Simulation summary

We ran ωB97M-V without VV10//ωB97X-D3(BJ) on gaseous CH2BrI (name: bromoiodomethane) and found that its permanent dipole moment is 1.29 D.
When the CsCl-type RhAl(110) / 7 atomic planes of Ta-terminated rock-salt TaN(111) / CsCl-type RhAl(110) junction (listed from the bottom up, matched at 8:12:8 surface cells, strained by up to 2.9%, each crystal's close-packed rows turned from the last one's by 7° then 7°) is calculated with RPBE (remark: the same calculation in r2SCAN missed its lab check; an idealized interface; a layer is distorted or partly rebuilt), the work of adhesion, TaN and upper RhAl is 3.09 J/m².
When a vacancy of Ga in beta-Ga2O3 [C2/m] (charge -2, spin 1/2, on the Ga site with 4 O at a mean 1.84 Å, about Cs symmetry, nucleus: Ga with 4 O at 1.83 to 1.87 Å, 4.29 Å from the atom with the most spin) is calculated with HSE (remark: the state is in doubt), the ⁶⁹Ga quadrupolar coupling constant CQ is 15.4 MHz, the η_EFG is 0.46 and the spin-up minus spin-down electron count in the atom's Voronoi cell is 0.000 electrons.
We ran B2GP-PLYP-D3(BJ)//ωB97X-D3(BJ) on the gas-phase ion-pair formation e⁻ + AlBr2 → AlBr⁺ + Br⁻ + e⁻ (remark: not checked against measurements) and found that its thermodynamic energy threshold E_thr at 0 K is 8.08 eV.